Simulation summary

PBEsol gives a neutral H interstitial in Rh in Fm-3m (27-atom cell) a density of states within about 0.4 eV of the Fermi level of 1.330 states/eV per atom. vdW-DF3-opt1 gives the N_i^{0} defect in Au12CuIn3 in Amm2 (32-atom simulation cell) a density of states within about 0.4 eV of the Fermi level of 0.310 states/eV per atom.